Within DFT (PBEsol), orthorhombic Al5PAs4 (Imm2) (remark: doubtful) is found to have a static εr of 11.4.
Within HSE06 hybrid DFT, the hexagonal CsZnAs (11-20) surface (P-6m2) (8.4 Å film) is found to have a valence band maximum below the vacuum level of 3.60 eV.
Se incorporated on the I sublattice (SeI) in monoclinic Cs5Br3I2 (C2/m) (1 in 6) was studied in HSE06 hybrid DFT, where its theoretical width of the largest electronic gap close to EF equals 2.446 eV, its theoretical HOMO-LUMO gap equals 1.620 eV and its net spin magnetic moment per cell equals 1 μB.
The (110) surface of Ti5CrRh4 (P4/mmm) (4.2 Å film) was studied in HSE06 hybrid DFT, where its theoretical bandgap energy equals 0.00 eV.
orthorhombic Rb2Cs2Au8As3P (C222) was studied in DFT (PBEsol), where its volume per atom equals 32.8 Å³/atom.
Within HSE06 hybrid DFT, Pb incorporated on the In sublattice (PbIn) in monoclinic RbInAs (C2/m) (1 in 12) (remark: doubtful: it includes the strain energy of another functional's geometry) is found to have an energy of substitution of 1.04 eV.
A neutral O vacancy defect (VO) (site 3 of 4) in triclinic KSO4 (P-1) (24-atom cell) was studied in r2SCAN meta-GGA, where its mean outward relaxation of the nearest neighbours around the defect equals -0.300 Å and its displacement d_max of the most displaced host atom equals 0.378 Å.
Within PET-OMAD-S (machine-learned potential), the tetragonal MgLaCuGa2 (100) surface (I-4m2) (8.5 Å film) is found to have a surface energy σ of 0.91 J m-2.